Computed values

Nb5Mo4 (P-3m1, no. 164), (10-10) face, 7.8 Å slab by HSE12 (remark: doubtful: it includes the strain energy of another functional's geometry) => surface energy σ 3.13 J/m^2
CsGeSbBr6 (P312, no. 149), (11-20) face, 10.8 Å slab by PET-MAD-S 1.6 (machine-learned potential) => surface energy σ 0.13 J/m^2
MnCoGe (Pnma), (010) surface, 3.7 Å film by hybrid DFT (HSE06) (remark: doubtful: it includes the strain energy of another functional's geometry) => surface energy σ 0.93 J/m^2
K2PtBr4 (P4/mmm), Te substituting for Br, 1 in 16 by TASK (remark: doubtful: the result may have an error that comes from the set-up or the analysis) => maximum local spin moment 0.404 μ_B
RbInBr2 (C2/c, no. 15) by optPBE-vdW (remark: doubtful: it relaxed to a cell whose proportions differ from the given one's by over 8%) => conduction-band effective mass 0.59 m_0
NbW3S3Se5 (Cm, no. 8), neutral vacancy on the W sublattice (site 2 of 3), 24-atom cell, chemical potentials of the pure elements by vdW-DF-cx (remark: doubtful: it includes the strain energy of another functional's geometry) => defect formation enthalpy ΔHf 3.76 eV
Sc2Au4ZnGa (R-3m, no. 166), (11-20) face, 11.5 Å slab by r²SCAN+SOC (remark: doubtful: it includes the strain energy of another functional's geometry) => surface energy σ 1.04 J/m^2
TiCrIr6 (P-6m2), neutral C interstitial, 24-atom cell by optB88-vdW => density of states N(E) averaged over approximately EF ± 0.4 eV 0.646 states/eV per atom